Computed values

krypton (space group Fm3̄m, no. 225), under 8 GPa pressure by RS-DDH+SOC => calculated smallest direct gap 10.82 eV [experiment: Kr (solid, Fm-3m) at ambient pressure: band gap = 11.6 eV (single crystal)]
RbK₂Cu₃P₂ (space group R3̄m, no. 166), [112̄0] axis strained uniaxially by +0.75% by DFT (PBEsol) => calculated smallest direct gap 1.207 eV
KHg2PSe4 (space group I222) by HSE06 hybrid DFT => calculated smallest direct gap 1.045 eV, hole mass (harmonic mean over directions) 0.319 m_e
C₃H₆O (space group P2₁/c, no. 14), under 3 GPa pressure by rVV10 => calculated smallest direct gap 3.354 eV
LuScC₃N₆ (space group R3, no. 146) by DD-RSH-CAM => calculated smallest direct gap 5.834 eV, median energy of the optical transitions 9.354 eV
W2TiSe6 (space group P-6m2) by HISS => calculated smallest direct gap 1.476 eV
Mg3HgZnS5 (space group R3m), +1.5% biaxial strain in the (11-20) plane by DFT-LDA => calculated smallest direct gap 1.087 eV
RbHgNO3Cl2 (space group P63/mmc) by r2SCAN meta-GGA => calculated smallest direct gap 3.634 eV
PbSb2O6 (space group P-31m), -3% biaxial strain in the (0001) plane by PBE0@PBE => calculated smallest direct gap 4.823 eV
ordered Cd₀.₈₇₅Zn₀.₁₂₅Se₀.₁₂₅Te₀.₈₇₅ (space group R3m, no. 160), +2% (0001) biaxial strain, out-of-plane dimension fixed by SG4 => calculated smallest direct gap 0.371 eV
Zn3HgSe2Te2 (space group Amm2), on the lattice of Cd3HgSe2Te2 by HSE06 hybrid DFT => calculated smallest direct gap 0.765 eV, median energy of the optical transitions 4.456 eV
HgSbP (space group R3m, no. 160), constrained to the HgAsP lattice by HISS+SOC (remark: doubtful: it relaxed to a cell whose proportions differ from the given one's by over 8%) => calculated smallest direct gap 1.377 eV
M-type LuTaO4 (space group C2/c), +1% biaxial strain in the (100) plane by WC => calculated smallest direct gap 4.140 eV
C₁₂H₁₆CdN₂O₈ (space group C2/m, no. 12), under 3 GPa pressure by mBEEF => calculated smallest direct gap 3.724 eV
Cs₃SF (space group Pm3̄m, no. 221), constrained to the Rb₃SF lattice by evGW@r2SCAN => calculated smallest direct gap 5.027 eV
ordered Hf₀.₇₅Ti₀.₂₅S₂ (space group R3̄m, no. 166) by evGW0@r2SCAN => calculated smallest direct gap 1.863 eV